According to PET-OMat-S (machine-learned potential), HfTaO4 in I41md (on the lattice of HfVO4) (remark: without LO-TO splitting) has a highest phonon wavenumber at q = 0 (without LO–TO splitting) of 763 cm⁻¹.